trigonal GaBN2 (11-20) surface (P3m1), 8.6 Å film by r2SCAN meta-GGA => CBM depth below vacuum 2.91 eV
rhombohedral LaI3 (R-3), nanosheet, 2 layers by r²SCAN+D3(BJ) => avg. NN distance rNN 3.174 Å, z_max − z_min of the atomic positions 10.70 Å, mean layer spacing 7.072 Å
triclinic ordered In0.5Al0.5GaO3 (P1), In_{Ga}^0 defect (site 2 of 2), 30-atom cell, from the pure elements by PET-MAD-S 1.6 (machine-learned potential) => E_f 0.90 eV
rhombohedral Si5CGe4 (R3m) by GGA-PBEsol => a-axis length 3.763 Å, lattice parameter c 46.37 Å, calculated density 3.880 g/cm^3, avg. NN distance rNN 2.242 Å, smallest interatomic separation 1.898 Å
trigonal Te (0001) surface (P3121), 11.9 Å film by r²SCAN+rVV10 (remark: doubtful: it includes the strain energy of another functional's geometry) => surface energy per unit area 0.40 J/m^2
orthorhombic Nb2O5 (010) surface (Pmmn), 6.4 Å film by GGA-PBE => CBM depth below vacuum 3.93 eV; vs expt.: Nb2O5 (phase not stated): electron affinity = 4.25 eV (from conduction band minimum versus vacuum)
rhombohedral Co2Ni2Cu (10-11) surface (R-3m), 6.4 Å film by GGA-PBEsol => total magnetic moment per atom 0.96 μ_B/atom
orthorhombic ordered Ga0.5Al0.5N (Pmc21), Mg_{Al} defect, 1 in 8 by GGA-PBEsol (remark: doubtful: it includes the strain energy of another functional's geometry) => substitution energy E_sub 3.28 eV